Calculated properties

SrPtGa3 in I4mm
functional: PET-OMat-S (machine-learned potential)
minimum optical phonon frequency ω_min at the Γ point (imaginary modes negative): 68.00 cm⁻¹

orthorhombic CoAsS in Pmn21, (010) face, thickness t = 9.1 Å
functional: PBEsol
γ_surf: 1.93 J m⁻²

monoclinic Mg3Zn8Ga in Cm, Vac_Zn⁰ (site 2 of 4), 36-site supercell
functional: HSE06
electronic DOS in a window of about ±0.4 eV centered on the Fermi energy: 0.254 states/eV per atom

NiCu5 in P-3m1, (11-20) surface, 7.5 Å film
functional: PBEsol
net magnetization: 0.05 μ_B/atom

tetragonal LaPtPdAl2 in P4/nmm, (100) face, thickness t = 6.5 Å
functional: r2SCAN+SOC
electronic DOS in a window of about ±0.2 eV centered on the Fermi energy: 0.610 states/eV per atom

monoclinic Pb4SnSTe4 in Cm
functional: LDA
calculated largest energy gap near the Fermi level: 0.299 eV
calculated energy gap between occupied and unoccupied states: 0.299 eV

orthorhombic Pd2Ni in Immm, (001) face, thickness t = 12.2 Å
functional: HSE06
electron work function: 4.21 eV

orthorhombic Nb2Pd4InGa in Pmmm, Li_Pd, 1 of 16 replaced
functional: HSE06
electronic DOS in a window of about ±0.4 eV centered on the Fermi energy: 0.511 states/eV per atom

tetragonal ZrV2Ga4 in I4/mmm, (101) face, thickness t = 8.0 Å
functional: LDA
remark: doubtful: it includes the strain energy of another functional's geometry
γ_surf: 1.86 J m⁻²

monoclinic Hf3ZrO8 in C2/m
functional: HSE06
calculated largest energy gap near the Fermi level: 5.473 eV
calculated energy gap between occupied and unoccupied states: 5.473 eV

hexagonal Na3Ba3AsSb2 in P-62m
functional: MS0
electron effective mass m*: 0.29 m_0

orthorhombic Cd2TeSe in Pmc21
functional: HSE06
calculated band gap Eg: 1.41 eV